rhombohedral InCu$_{3}$O$_{2}$ (space group R$\bar{3}$m); MACE-MPA-0 (machine-learned potential); elastic constant C11 59.45 GPa; elastic constant C12 50.15 GPa; elastic constant C13 29.75 GPa; elastic constant C33 43.29 GPa; elastic constant C44 -4.95 GPa
tetragonal Fe$_{2}$CoPd (space group P4/mmm); DFT (PBE); elastic constant C11 265.6 GPa; elastic constant C12 86.21 GPa; elastic constant C13 145.4 GPa; elastic constant C33 231.9 GPa; elastic constant C44 92.04 GPa
Pd (space group Im-3m); EAM (force field); elastic constant C11 165.2 GPa; elastic constant C12 178.2 GPa; elastic constant C44 83.74 GPa
tetragonal In (indium) (space group I4/mmm); PET-OMAD-S (machine-learned potential); elastic constant C11 36.82 GPa; elastic constant C12 44.69 GPa; elastic constant C13 38.23 GPa; elastic constant C33 40.39 GPa; elastic constant C44 10.74 GPa; vs expt.: C11 45 GPa, C12 40.56 GPa (bct, single crystal, 77 K), C13 41.51 GPa (bct, single crystal, 300 K), C33 45.15 GPa (tetragonal, single crystal, 300 K, adiabatic), C44 6.52 GPa (tetragonal, single crystal)
MgGeTi2O6 (space group R3); DFT (PBE) (remark: doubtful); elastic constant C11 235.8 GPa; elastic constant C12 142.9 GPa
LiY3S3Se2 (space group P-62m); DFT (PBEsol); elastic constant C11 56.96 GPa; elastic constant C12 49.14 GPa; elastic constant C13 20.13 GPa; elastic constant C33 46.14 GPa; elastic constant C44 -4.23 GPa
tetragonal LaScTaNbO$_{8}$ (space group I$\bar{4}$); SevenNet-l3i5+D3(BJ) (machine-learned potential); elastic constant C11 148.6 GPa; elastic constant C12 192.0 GPa; elastic constant C13 86.05 GPa; elastic constant C33 186.8 GPa; elastic constant C44 15.57 GPa; highest zone-centre vibration of the computed cell 785.6 cm⁻¹
Fe2AsI (space group P-6m2); DFT (PBEsol); elastic constant C11 96.65 GPa; elastic constant C12 48.99 GPa; elastic constant C13 40.30 GPa; elastic constant C33 51.89 GPa; elastic constant C44 14.24 GPa; Poisson's ratio (Hill average) 0.351
rhombohedral KLiTa$_{2}$O$_{6}$ (space group R3); SevenNet-0 (machine-learned potential); elastic constant C11 99.23 GPa; elastic constant C12 77.78 GPa; elastic constant C13 38.85 GPa; elastic constant C33 200.9 GPa; elastic constant C44 -462.2 GPa; highest zone-centre vibration of the computed cell 921.1 cm⁻¹
rhombohedral LiSbTi$_{2}$O$_{6}$ (space group R3); MACE-MPA-0 (machine-learned potential) (remark: doubtful: the cell is unstable against strain in DFT); elastic constant C11 141.6 GPa; elastic constant C12 56.93 GPa; elastic constant C13 21.45 GPa; elastic constant C33 130.2 GPa; elastic constant C44 -12.32 GPa
tetragonal IrPd$_{2}$NiGe$_{2}$ (space group P$\bar{4}$m2); SevenNet-0 (machine-learned potential); elastic constant C11 163.3 GPa; elastic constant C12 136.5 GPa; elastic constant C13 139.9 GPa; elastic constant C33 272.1 GPa; elastic constant C44 -8.26 GPa
rhombohedral K$_{2}$Al$_{2}$ZrO$_{6}$ (space group R$\bar{3}$m); DFT (PBE) (remark: doubtful: the cell is unstable against strain in DFT); elastic constant C11 184.7 GPa; elastic constant C12 73.73 GPa; elastic constant C13 19.21 GPa; elastic constant C33 66.16 GPa; elastic constant C44 -13.32 GPa
Bi3Se2S (space group P-3m1); MACE-MPA-0 (machine-learned potential); elastic constant C11 59.60 GPa; elastic constant C12 67.06 GPa; elastic constant C13 39.53 GPa; elastic constant C33 41.95 GPa; elastic constant C44 26.46 GPa
K (space group Im-3m); PET-OMAD-S (machine-learned potential); elastic constant C11 1.21 GPa; elastic constant C12 6.14 GPa; elastic constant C44 3.10 GPa; vs expt.: C11 3.7 GPa (bcc, single crystal, 298 K), C12 3.1 GPa (300 K), C44 1.88 GPa (cubic, single crystal, 295 K)
La2ScAlO6 (space group R-3); DFT (PBE) (remark: doubtful: the cell is unstable against strain in DFT); elastic constant C11 265.2 GPa; elastic constant C12 151.0 GPa; elastic constant C13 92.94 GPa; elastic constant C33 281.4 GPa; elastic constant C44 17.38 GPa
tetragonal CsTi$_{2}$CP (space group P4mm); r2SCAN meta-GGA (remark: doubtful); elastic constant C11 127.9 GPa; elastic constant C12 61.05 GPa; elastic constant C13 14.78 GPa; elastic constant C33 63.56 GPa; elastic constant C44 -0.56 GPa
cubic WAu$_{7}$ (space group Im$\bar{3}$m); PET-OMat-S (machine-learned potential); elastic constant C11 133.1 GPa; elastic constant C12 146.4 GPa; elastic constant C44 40.45 GPa; highest zone-centre vibration of the computed cell 144.8 cm⁻¹
tetragonal AuCuAl$_{4}$ (space group I422); EAM (force field); elastic constant C11 78.61 GPa; elastic constant C12 89.15 GPa; elastic constant C13 65.80 GPa; elastic constant C33 98.30 GPa; elastic constant C44 -18.06 GPa
trigonal ordered PbS$_{0.5}$Se$_{0.5}$ (space group P3m1); MACE-MPA-0 (machine-learned potential); elastic constant C11 41.02 GPa; elastic constant C12 44.54 GPa; elastic constant C13 6.77 GPa; elastic constant C33 64.13 GPa; elastic constant C44 9.53 GPa
MnPdNiAl (space group P4mm); DFT (PBE); elastic constant C11 162.4 GPa; elastic constant C12 129.2 GPa; elastic constant C13 143.2 GPa; elastic constant C33 155.2 GPa; elastic constant C44 94.20 GPa; Poisson's ratio (Hill average) 0.380